Calculated properties

RPBE//r²SCAN+rVV10 run on Si(100)-(2×1), with one NH2 and one H on each dimer, and every NH2 on the same side of the row, reaction N-H* + Hf(NEtMe)4 → N-Hf(NEtMe)3* + HNEtMe (first ligand exchange), 1.18 nm² cell (remark: r2SCAN+rVV10 missed its lab check on barriers) finished: effective energy barrier including the desorption step (largest climb from any state to any later state) = 1.57 eV
LDA run on wurtzite AlN alloyed with Sc at 16.7% of the cation sites, single-domain (0001) epitaxial film, +2% biaxial strain, alloy modeled by one Al40Sc8N48 SQS (remark: not checked against measurements) finished: effective d33 of a film clamped by its substrate, along the film normal = 13.48 pm/V
transition-state theory on optB88-vdW//r²SCAN+rVV10 run on a-Si3N4 slab terminated by NH2 (4.3 nm⁻²) and NH (4.3 nm⁻²), reaction [C5H7O2]* + Ru(EtCp)(dmpd) → dmpd* + [C5H7O2]Ru(EtCp) (Ru(EtCp)(dmpd) = (2,4-dimethylpentadienyl)(ethylcyclopentadienyl)ruthenium) at a full inhibitor layer of acetylacetone (enol) (bound by Hacac + NH2* → C5H7O2* + NH3; 3.4 per nm²), 1.16 nm² slab cell, gas phase at 10 Pa (remark: not checked against measurements; a structure isn't fully relaxed; from a constrained structure, not a true saddle; its edge-sharing tetrahedra may be unusually reactive; one patch of a glass that a learned potential made; the slab has a lower form; with estimated vibrations) finished: log10[k(250 °C)/s⁻¹] for the adsorbed precursor state reacting = -63.6
ωB97M-V//ωB97X-D3(BJ) run on formation of Cl⁻ and neutral NiCl(thf) by DEA to NiCl2(thf) in the gas phase, thf: tetrahydrofuran (remark: not checked against measurements) finished: thermodynamic threshold (T = 0 K) = -0.21 eV